Calculated properties

crystal, system, functional, remark, result
polar orthorhombic (Pca21) Hf0.5Zr0.5O2 with Y on 6.25% of the cation sites and compensating vacancies on 1.56% of the O sites, "stress-free, one quasi-random Hf15Zr15Y2O63 cell, lowest unconstrained path found for polarization reversal in 32 formula units", DFT-r2SCAN, not checked against measurements, "transition-state energy for polarization switching, relative to the initial polar state 41.2 meV per formula unit"
wurtzite AlN:O with 6.25% anion-site substitution and 2.08% of cation sites vacant for charge compensation, "stress-free Al47N45O3 supercell, coherent polarization reversal via the layered hexagonal structure", r2SCAN+rVV10, not checked against measurements, "transition-state energy for polarization switching, relative to the initial polar state 207.3 meV per formula unit; energy difference between the reversed and initial states at fixed dopant positions 0.0 meV per formula unit"
polar o-ZrO2 with 6.25% of the cations replaced by Gd and 1.56% of the O sites left vacant as compensation, "(001) layer, -3% biaxial strain, one quasi-random Zr30Gd2O63 structure, lowest polarization-inversion path found with no constraint on the path, 32 formula units", HSE06 on r2SCAN+rVV10 geometries, not checked against measurements; the path passes a structure below both polar states, "transition-state energy for polarization switching, relative to the initial polar state 20.7 meV per formula unit"
polar o-HfO2 with 3.12% of the cations replaced by Sr and 1.56% of the O sites left vacant as compensation, "biaxially strained (+2%) (111) film, single Hf31SrO63 SQS, coherent polarization reversal through the tetragonal structure", HSE06 on r2SCAN+rVV10 geometries, "not checked against measurements; the tetragonal structure is no minimum here, so the path may pass by others", "transition-state energy for polarization switching, relative to the initial polar state 51.2 meV per formula unit"
w-Al0.83Sc0.17N:Ga with Ga at 33.3% of cation sites, "σ = 0, Al24Ga16Sc8N48 SQS (one configuration), lowest path found for P reversal of 48 f.u., no constraint on the path", DFT-PBEsol, not checked against measurements, "transition-state energy for polarization switching, relative to the initial polar state 89.5 meV per formula unit"
w-AlN:In with In at 33.3% of cation sites, "(0001) thin film, in-plane biaxial strain -1%, one Al32In16N48 quasirandom supercell, homogeneous ferroelectric switching along the path through the planar h-BN-like configuration", HSE06 on r2SCAN+rVV10 geometries, not checked against measurements, "transition-state energy for polarization switching, relative to the initial polar state 582.6 meV per formula unit"
orthorhombic Pca2₁ HfO2, "(011) film, +1% biaxial strain, homogeneous switching via the tetragonal phase", DFT (LDA), "not checked against measurements; the tetragonal structure is no minimum here, so the path may pass by others", "transition-state energy for polarization switching, relative to the initial polar state 86.0 meV per formula unit; ferroelectric polarization P_s along c, half of the total reversal 2P_s 54.7 μC/cm²"
"Hf0.5Zr0.5O2:(Nb,N) in the polar Pca2₁ phase, 6.25% cation-site Nb and 3.12% anion-site N", "σ = 0, Hf15Zr15Nb2O62N2 SQS (one configuration), lowest path found for P reversal of 32 f.u., no constraint on the path", DFT-r2SCAN, not checked against measurements, "transition-state energy for polarization switching, relative to the initial polar state 49.1 meV per formula unit"
"ZrO2:Ti (Pca2₁, Ti on 6.25% of cation sites)", "biaxially strained (+3%) (111) film, single Zr30Ti2O64 SQS, coherent polarization reversal through the tetragonal structure", DFT (LDA), not checked against measurements; the polar phase is strongly distorted, "transition-state energy for polarization switching, relative to the initial polar state 22.1 meV per formula unit; energy difference between the reversed and initial states at fixed dopant positions 9.8 meV per formula unit; ferroelectric polarization P_s along c, half of the total reversal 2P_s 44.1 μC/cm²"
"ZrO2:Si (Pca2₁, Si on 6.25% of cation sites)", "biaxially strained (+1%) (111) film, single Zr30Si2O64 SQS, coherent polarization reversal through the tetragonal structure", r2SCAN+rVV10, not checked against measurements; the polar phase is strongly distorted, "transition-state energy for polarization switching, relative to the initial polar state 27.5 meV per formula unit; energy difference between the reversed and initial states at fixed dopant positions 13.1 meV per formula unit; ferroelectric polarization P_s along c, half of the total reversal 2P_s 40.9 μC/cm²; out-of-plane component of the spontaneous polarization (P_s) 23.6 μC/cm²"
polar o-HfO2 with 18.8% of the cations replaced by Sb and 4.69% of the O sites left vacant as compensation, "0 GPa, one Hf26Sb6O61 quasirandom supercell, spatially uniform +P to −P switching, cross-plane oxygen motion through Pbcm", r2SCAN+rVV10, not checked against measurements, "transition-state energy for polarization switching, relative to the initial polar state 181.0 meV per formula unit; energy difference between the reversed and initial states at fixed dopant positions 57.6 meV per formula unit; ferroelectric polarization P_s along c, half of the total reversal 2P_s 74.7 μC/cm²"
wurtzite AlN with Ca on 8.33% of the cation sites and Si on 8.33% of the cation sites, "stress-free, one quasi-random Al40Ca4Si4N48 cell, lowest unconstrained path found for polarization reversal in 48 formula units", DFT-PBEsol, not checked against measurements, "transition-state energy for polarization switching, relative to the initial polar state 76.1 meV per formula unit"
polar o-Hf0.5Zr0.5O2 with 12.5% of the cations replaced by La and 3.12% of the O sites left vacant as compensation, "σ = 0, Hf14Zr14La4O62 SQS (one configuration), lowest path found for P reversal of 32 f.u., no constraint on the path", DFT-PBEsol, not checked against measurements, "transition-state energy for polarization switching, relative to the initial polar state 70.5 meV per formula unit"
w-Al0.75Sc0.25N:Ga with Ga at 16.7% of cation sites, "(0001) thin film, in-plane biaxial strain +2%, one Al28Sc12Ga8N48 quasirandom supercell, homogeneous ferroelectric switching along the path through the planar h-BN-like configuration", DFT-PBEsol, not checked against measurements, "transition-state energy for polarization switching, relative to the initial polar state 172.3 meV per formula unit; energy difference between the reversed and initial states at fixed dopant positions 3.9 meV per formula unit"
orthorhombic Pca2₁ Hf0.5Zr0.5O2, "(001) layer, 0% biaxial strain, one quasi-random Hf16Zr16O64 structure, lowest polarization-inversion path found with no constraint on the path, 32 formula units", r2SCAN+rVV10, not checked against measurements, "transition-state energy for polarization switching, relative to the initial polar state 35.5 meV per formula unit"
wurtzite Al0.67Sc0.33N with Y on 8.33% of the cation sites, "(0001) film at +2% biaxial strain, one quasi-random Al28Sc16Y4N48 cell, uniform polarization reversal through the layered hexagonal structure", HSE06 on r2SCAN+rVV10 geometries, not checked against measurements, "transition-state energy for polarization switching, relative to the initial polar state 115.9 meV per formula unit"